formula  symmetry  system  functional  remark  result
reaction Ru(PhEt)(chd)* → Ru(chd)* + PhEt* on Ru(0001)  -  PhEt: ethylbenzene, chd: 1,3-cyclohexadiene  RPBE//rev-vdW-DF2  the path may rise further; only an estimate, as no saddle converged  E$_{TS}$ − E(gas-phase reactant) 2.11 eV
hexagonal wurtzite ZnO  -  (0001) film, +1% epitaxial strain  r2SCAN+rVV10  not checked against measurements  electromechanical coupling coefficient k_t² 11.0 %
a rearranged form of amorphous HfO2 with F, after replacing 2.5 O per nm² by 2 F each  -  1.20 nm² cell  r2SCAN+rVV10  a rebuilt layer, which a real surface needn't reach; from a provisional projection; one patch of a glass that a learned potential made; the slab may be too thin  average ICOHP of intact back bonds to F and O before modification, for surface Hf that bonds to 2 added F -4.77 eV; post-modification mean ICOHP of intact back-bonds to F and O at surface Hf sites with 2 added F -4.78 eV
amorphous In-Ga-Zn oxide (In:Ga:Zn = 4:2:3)  -  O atom (bonded to 1 In and 2 Ga at 1.84 to 2.23 Å), defect-free, quenched sample 4  LAK on r2SCAN geometries  such values missed their lab check; a learned potential made the glass; the sign means little, as η is near 1  ¹⁷O NMR quadrupolar coupling parameter C_Q -4.90 MHz
Ni$_{2}$Si (dinickel silicide)  Pnma  V$_{Si}$ center  r²SCAN  not checked against measurements  migration volume along b 1.4 Å³; effective attempt frequency ν* from the Vineyard formula, b direction 28 THz; magnitude of the imaginary frequency at the saddle point along b 2.4 THz
Al(CH$_{3}$)Br on the mixed aluminum/scandium-terminated Al$_{3}$Sc (111) surface  -  -  rev-vdW-DF2  -  shortest aluminum-aluminum bond from adsorbate to surface 2.67 Å; d(Al_ads–Sc_surf), shortest 3.00 Å; d(Br_ads–Sc_surf), shortest 2.76 Å; Al–Br bond length in the adsorbate 2.46 Å; Al–C bond length in the adsorbate 1.96 Å; C–H bond length in the adsorbate 1.10 Å
gaseous FeI(CO)2  -  name: dicarbonyliodoiron  ωB97M-V//ωB97X-D3(BJ)  not checked against measurements; unsure, as CCSD(T) disagrees; spin-contaminated  AEA 1.93 eV
amorphous SiO2 with 4.1 OH per nm²  -  band of the bend of OH bonded to Si (the highest in wavenumber of 4 such; one mode per cell) at the reacting site before the step O-H* + SiMe3(NMe2) → O-SiMe2(NMe2)* + CH4, 1.5 nm² cell  rev-vdW-DF2  such values missed their lab check in r2SCAN+rVV10; one small patch, and a learned potential made the glass  harmonic frequency 1143 cm^-1
gaseous WO2Cl⁻  -  singlet, anion of: chlorodioxotungsten  r2SCAN-D4//ωB97X-D3(BJ)  -  electronic energy difference (triplet minus singlet) 0.39 eV
pseudomorphic V film on fcc Co(111)  -  -  rev-vdW-DF2  the same calculation in r2SCAN+rVV10 missed its lab check on wetting  energy cost per film atom of growing monolayer 1 from strain-free bulk metal (negative when wetting is favoured) 0.38 eV; per-atom energy of added monolayer 2 with the unstrained bulk metal as zero 0.16 eV; per-atom energy of added monolayer 3 with the unstrained bulk metal as zero 0.27 eV; change in surface energy on adding the first monolayer, relative to the bulk metal 1.15 J m⁻²
an adlayer of NH2 on Si-terminated HfSi(210) (axes b < c < a)  -  1.07 nm² cell  r2SCAN+rVV10//rev-vdW-DF2  not checked against measurements  adlayer formation energy per adsorbate at 0.9/nm², with gaseous NH$_{3}$ and H$_{2}$ as reference states -0.86 eV; adlayer formation energy per adsorbate at 3.7/nm², with gaseous NH$_{3}$ and H$_{2}$ as reference states -0.85 eV; adlayer formation energy per adsorbate at 5.6/nm², with gaseous NH$_{3}$ and H$_{2}$ as reference states -0.79 eV; adlayer formation energy per adsorbate at 7.5/nm², with gaseous NH$_{3}$ and H$_{2}$ as reference states -0.72 eV; adlayer formation energy per adsorbate at 11.2/nm², with gaseous NH$_{3}$ and H$_{2}$ as reference states -0.46 eV; adlayer formation energy per adsorbate at 15.0/nm², with gaseous NH$_{3}$ and H$_{2}$ as reference states -0.12 eV
CoSn-type InNi  -  (0001) single crystal, in-plane transport perpendicular to [11$\bar{2}$0], fully diffuse surface scattering (p = 0)  r2SCAN + a Boltzmann size-effect model  not checked against measurements; its bulk resistivity comes from a calculation that missed its lab check  ρ(295 K) of a square wire, w = h = 5 nm 108 μΩ-cm; ρ(295 K) of a square wire, w = h = 10 nm 67.0 μΩ-cm; ρ(295 K) of a square wire, w = h = 20 nm 45.5 μΩ-cm
Al-doped rutile TiO$_{2}$ with 2 Al replacing Ti and 1 O vacancy per 16 formula units  -  lowest arrangement found, (101) film clamped to the lattice of IrO2, space group Cm, the ideal rutile cell's axes, single domain at 0 K and fixed strain  r2SCAN+rVV10 with PBEsol's Born charges and ε∞  this method missed its lab check; the rutile cell can't hold a distortion that may lower it; a very soft mode makes the permittivity uncertain normal to the film; functionals give different space groups; for one orientation of the dopants; the cell is polar, so this may be a frozen ferroelectric's response; undoped rutile TiO2 comes out much too soft  static relative permittivity ε$_{r}$ (lowest principal value) 60.5; intermediate principal component of the diagonalized static dielectric tensor 108; largest principal static dielectric constant 580
dissociation of an isolated Nb(SiH$_{3}$)F$_{4}$ molecule into Nb(SiH$_{3}$)F$_{3}$ and F⁻ upon capture of a free electron  -  -  r2SCAN-D4//ωB97X-D3(BJ)  not checked against measurements  thermodynamic threshold energy at 0 K 2.13 eV
bare Ru(0001) versus methylated amorphous SiO2 (a model of SiOCH), with 2.8 Si-CH3 and 1.4 OH per nm²  -  initial uptake of (2,4-dimethylpentadienyl)(ethylcyclopentadienyl)ruthenium after the inhibitor (dimethylamino)trimethylsilane (100 Pa; a layer with a one-molecule gap in each cell wherever it stays, which leaves SiOCH with none), precursor at 10 Pa  transition-state theory on r2SCAN+rVV10 (no better than guessing on published processes)  this method missed its lab check on sticking probabilities; first steps on ideal surfaces, not a film's selectivity; one patch of a glass that a learned potential made; the slab may have a lower form; this approach missed its lab check on selectivity; uptake on Ru(0001) may be too high; uptake on SiOCH may be too low  log10(R_Ru(0001)/R_SiOCH) for uptake at 250 °C 11.0; log10(R_Ru(0001)/R_SiOCH) for uptake at 350 °C 9.5
gas-phase reaction Y(OiPr)3 → YH(OiPr)2 + Me2CO  -  -  CCSD(T)//PBE0-D3(BJ)  not checked against measurements  enthalpy change of the reaction at 298 K 233.1 kJ/mol
reaction SiBr2I* → SiBr2* + I* on Si-terminated ZrSi2(021) (axes c < a < b)  -  -  RPBE//rev-vdW-DF2  -  E$_{a}$ from the adsorbed reactant 0.02 eV
zincblende gallium monoarsenide  F$\bar{4}$3m  Be$_{Ga}$-H$_{i}$ complex, charge 0, C3v symmetry, atom: the defect's Be, with 1 H and 3 As as neighbours  r²SCAN  -  Einstein wavenumber ν̃_E in the stiffest direction with the remaining atoms held fixed 525 cm^-1; Einstein wavenumber along the intermediate principal axis (all other atoms fixed) 524 cm^-1; Einstein-oscillator wavenumber ν̃_E for one atom vibrating along its axis of smallest force constant in an otherwise rigid lattice 316 cm^-1
In-Ga-Zn oxide (amorphous, 2:3:1 metal atomic ratio)  -  O vacancy (charge +1; the missing O was bonded to 2 In and 1 Ga; nearest metals In at 2.3 Å, In at 2.4 Å, Ga at 2.9 Å, In at 3.0 Å and Zn at 3.4 Å)  HSE06 on r2SCAN geometries  not checked against measurements; a learned potential made the glass; it may ionize in a larger cell; this form is never the stable one in HSE06  second-moment width √M$_{2}$ of the full In, Ga and H ESR hyperfine envelope 655.1 mT; residual In, Ga and H hyperfine-induced ESR width without the dominant nucleus (SD of the full spectrum about its centre) 38.4 mT; participation ratio (PR) of the spin density as a fraction of a roughly 170-atom cell 0.028
Ag at the Σ9 (221)[1$\bar{1}$0] symmetric tilt grain boundary in fcc Cu  -  on Cu sites, solute coverage 1.3 atoms/nm²  LAK + Landauer transport  the same calculation in r2SCAN missed its lab check on pure metals' clean boundaries; may not be converged  ΔRA relative to the clean boundary 0.007 fΩ m²; resistance-area product 0.261 fΩ m²; average probability of electron reflection 22.9 %; Landauer conductance per unit cross-sectional area 0.8772 ×10¹⁵ S/m²
surface-bound CHCHC on aluminum-terminated θ-CuAl$_{2}$(001)  -  -  r2SCAN+rVV10//rev-vdW-DF2  the same calculation in rev-vdW-DF2 missed its lab check  formation energy relative to CH$_{4}$(g) and H$_{2}$(g) 4.22 eV
a-Si$_{3}$N$_{4}$ with 4.3 NH$_{2}$/nm² and 4.3 NH/nm²  -  reaction [C5H7O2]* + Mo(cht)(CO)3 → [C5H7O2]Mo(cht)(CO)2* + CO (Mo(cht)(CO)3 = tricarbonyl(cycloheptatriene)molybdenum) at a full inhibitor layer of acetylacetone (enol) (bound by Hacac + NH2* → C5H7O2* + NH3; 3.4 per nm²), surface cell area 1.16 nm², p = 10 Pa  transition-state theory on ωB97M-V//r2SCAN+rVV10  not checked against measurements; its edge-sharing tetrahedra may be unusually reactive; one patch of a glass that a learned potential made; the slab has a lower form; with estimated vibrations  log10(k$_{des}$/s⁻¹) of the gaseous product at 250 °C 12.9
bcc-W(110)/C/bcc-W(110) with an interfacial C areal density of 3.5 nm⁻²  -  stacking from bottom to top, close-packed rows parallel  PBEsol + spin-orbit coupling + Landauer transport  the same calculation in r2SCAN missed its lab check on sharp joins of pure metals; an idealized interface  resistance-area product 0.684 fΩ m²; average probability of electron reflection 33.8 %; Landauer conductance per unit cross-sectional area 0.4943 ×10¹⁵ S/m²
electron-impact ion-pair formation from gas-phase SbH$_{2}$(SiH$_{3}$) producing SbH$_{2}$⁻ and SiH$_{3}$⁺  -  -  B2GP-PLYP-D3(BJ)//ωB97X-D3(BJ)  not checked against measurements  thermodynamic threshold energy at 0 K 9.21 eV
P21/c Hf$_{0.5}$Zr$_{0.5}$O$_{2}$ with 6.25% of the cations replaced by La and 6.25% by Ta  -  coherent with the (001) plane of the polar phase at -2% biaxial strain, in its own most stable orientation, one SQS supercell (Hf$_{14}$Zr$_{14}$La$_{2}$Ta$_{2}$O$_{64}$)  r²SCAN  not checked against measurements  minimum pseudocubic lattice parameter 4.987 Å; intermediate axis length of the pseudocubic unit cell 5.185 Å; largest of the three pseudocubic cell lengths 5.442 Å
Al$_{3}$Ru$_{2}$  I4/mmm  Ti$_{Al}$ center, Wyckoff position 2a of Al  PBEsol  not checked against measurements  formation energy above that of the most favorable Ti site, at the Ru-rich extreme where the formation energy of a native defect falls to zero 0.00 eV; formation energy above that of the most favorable Ti site, at the Al-rich extreme where the formation energy of a native defect falls to zero 0.00 eV; formation energy relative to the most stable Ti site, at the midpoint of the chemical potential range 0.00 eV
ionizing electron–AsO$_{2}$(OH) collision producing AsO$_{2}$ + OH⁺ + 2e in the gas phase  -  -  B2GP-PLYP-D3(BJ)//ωB97X-D3(BJ)  not checked against measurements  thermodynamic threshold energy at 0 K 16.06 eV
amorphous InGaZnO4 of low density (4.75 g/cm³)  -  O atom (bonded to 2 In, 1 Ga and 1 Zn at 1.94 to 2.32 Å), defect-free, quenched sample 3  r2SCAN with semicore states  such values missed their lab check; a learned potential made the glass  ¹⁷O NMR quadrupolar coupling parameter C_Q 1.92 MHz
w-aluminium nitride  -  N$_{i}$ center, charge +1, spin 1, about Cs symmetry, nucleus: N with 4 Al at 1.84 to 1.91 Å, 2.78 Å from the atom with the most spin, mean of 6 alike  r2SCAN on HSE06 geometries  in a test radical the isotropic part was over 25% off the all-electron value  ¹⁴N isotropic hyperfine coupling constant 3.14 MHz; ¹⁴N anisotropic hyperfine constant b (A∥ = a + 2b) 0.97 MHz
substitutional Nb impurity at a lattice site 2.2 Å beneath the (111) surface of Ir  -  -  BEEF-vdW on rescaled rev-vdW-DF2 geometries  the same calculation in rev-vdW-DF2 missed its lab check on pure metals  substitution energy E$_{sub}$ (Nb on the Ir site, elemental solid reference states) -2.65 eV; ΔE$_{seg}$ (this site minus the equivalent site at 4.4 Å depth) -0.61 eV
fluorinated α-Al2O3(0001), with 15.3 bridging F per nm², after adsorbing 4.4 HF per nm²  -  removal of one surface atom as AlF3(g), 1.37 nm² cell  HSE06//r2SCAN+rVV10  not checked against measurements; a rebuilt layer, which a real surface needn't reach; an upper bound  removal energy of the most easily removed site found, with surface species providing any ligands 2.72 eV
gas-phase dissociative ionization e⁻ + SnEtCl2 → SnEtCl + Cl⁺ + 2 e⁻  -  -  PBE0-D3(BJ)//ωB97X-D3(BJ)  not checked against measurements  thermodynamic threshold energy at 0 K 15.68 eV